Computed values

According to SCAN, PdCuAsO [P4/nmm] (remark: doubtful: it includes the strain energy of another functional's geometry) has a ΔE$_f$ of -0.41 eV/atom.